Computed values

According to PBE+D3(BJ), the (001) monoclinic AgO surface (8.1 Å slab) (remark: doubtful: it includes the strain energy of another functional's geometry) has a specific surface energy of 0.92 J m⁻². At the r²SCAN level, the (0001) rhombohedral Sb surface [R-3m] (11.0 Å slab) shows a specific surface energy of 0.16 J m⁻². According to WC, the (100) surface of Pt2Si [I4/mmm] (9.9 Å film) (remark: doubtful: it includes the strain energy of another functional's geometry) has a specific surface energy of 1.92 J m⁻². According to PET-OMat-S (machine-learned potential), the (10-10) Mg2CdO3 surface [P-3m1] (8.1 Å slab) has a specific surface energy of 2.16 J m⁻². At the GGA-PBEsol level, a (001)-oriented surface of TiO2(B) (12.5 Å slab) shows a specific surface energy of 0.56 J m⁻². When TiO2 (rutile, P42/mnm) is measured, the mean surface energy is 2.2 J/m² (surface enthalpy). According to GGA-PBE, the (11-20) Cd4SeTe3 surface [R3m] (6.9 Å slab) has a specific surface energy of 0.22 J m⁻². According to GGA-PBEsol, the (100) FeCo4 surface [C2/m] (7.1 Å slab) has a specific surface energy of 2.87 J m⁻². According to GGA-PBE, the (0001) Mg3Au surface [P6_3/mmc] (4.3 Å slab) has a specific surface energy of 0.82 J m⁻². At the GGA-PBE level, the (010) CaV2O6 surface [C2/m] (3.7 Å slab) shows a specific surface energy of 0.34 J m⁻². According to GGA-PBEsol, the (111) L12 HfAl3 surface [Pm-3m] (7.0 Å slab) has a specific surface energy of 1.29 J m⁻². At the GGA-PBEsol level, the (11-20) Mg3P2 surface [P-3m1] (10.3 Å slab) shows a specific surface energy of 0.96 J m⁻². At the SevenNet-0 (machine-learned potential) level, the (100) MgPb surface [Pmma] (16.0 Å slab) shows a specific surface energy of 0.26 J m⁻². At the PET-OMat-S (machine-learned potential) level, the (010) FeNiB2 surface [Amm2] (4.4 Å slab) shows a specific surface energy of 2.84 J m⁻². According to MACE-MPA-0 (machine-learned potential), the (110) Co2GaAl surface [P4/mmm] (4.0 Å slab) has a specific surface energy of 1.83 J m⁻². At the BKS (force field) level, the (110) surface of stishovite (SiO2) [P42/mnm] (5.9 Å film) shows a specific surface energy of 2.71 J m⁻². When SiO2 (amorphous) is measured, the mean surface energy is 0.26 J/m² (296 K, total surface energy (enthalpy), heat of solution). At the MEAM (force field) level, the (0001) hexagonal close-packed Ti surface (9.2 Å slab) shows a specific surface energy of 2.14 J m⁻². When Ti (P63/mmc) is measured, the mean surface energy is 1.7 J/m². According to GGA-PBEsol, the (100) wurtzite-derived ZnSiN2 surface (5.2 Å slab) has a specific surface energy of 1.85 J m⁻². At the rigid-ion Morse (force field) level, the (010) surface of ZnTiO3 [Pna21] (5.1 Å film) (remark: doubtful) shows a specific surface energy of 1.66 J m⁻². At the vdW-DF-C09 level, the (0001) β-Si3N4 surface [P6_3/m] (7.3 Å slab) (remark: doubtful: it includes the strain energy of another functional's geometry) shows a specific surface energy of 3.22 J m⁻². In the lab, Si3N4 (phase not stated) shows a mean surface energy of 1.8 J/m² (powder, clean, not oxidised). At the GGA-PBEsol level, the (11-20) PbCdTe2 surface [R-3m] (11.2 Å slab) shows a specific surface energy of 0.40 J m⁻². At the SevenNet-0 (machine-learned potential) level, the (0001) hexagonal La2O3 surface [P-3m1] (6.2 Å slab) shows a specific surface energy of 0.67 J m⁻². At the MACE-MPA-0 (machine-learned potential) level, the (11-20) HfZrCN surface [R3m] (4.9 Å slab) shows a specific surface energy of 3.00 J m⁻². At the GGA-PBE level, the (010) TiRuO4 surface [Cmmm] (10.0 Å slab) shows a specific surface energy of 0.57 J m⁻². At the GGA-PBEsol level, the (110) MnZn surface [Pm-3m] (8.3 Å slab) shows a specific surface energy of 1.86 J m⁻². According to PET-OMat-S (machine-learned potential), the (010) surface of TiAl [C2/m] (10.2 Å film) has a specific surface energy of 1.85 J m⁻². According to r²SCAN, the (010) orthorhombic FeTe2 surface (18.5 Å slab) (remark: doubtful: it includes the strain energy of another functional's geometry) has a specific surface energy of 0.95 J m⁻². According to GGA-PBE, the (11-20) HgZnBiBr surface [P3m1] (7.0 Å slab) has a specific surface energy of 0.07 J m⁻². According to GGA-PBEsol, the (110) surface of CSi2 [Imma] (7.6 Å film) has a specific surface energy of 1.49 J m⁻². According to r2SCAN+rVV10, the (10-10) surface of hexagonal NiSe [P63/mmc] (15.8 Å film) (remark: doubtful: it includes the strain energy of another functional's geometry) has a specific surface energy of 0.78 J m⁻². According to PW91, the (11-20) Na2TaNbO6 surface [R-3] (11.0 Å slab) (remark: doubtful: it includes the strain energy of another functional's geometry) has a specific surface energy of 0.86 J m⁻². According to PET-MAD-S 1.6 (machine-learned potential), the (100) PtPdGeSi surface [Pmn2_1] (5.4 Å slab) has a specific surface energy of 1.36 J m⁻². According to PET-OMat-S (machine-learned potential), the (11-20) Pb3S2Se surface [P-3m1] (6.3 Å slab) has a specific surface energy of 0.53 J m⁻².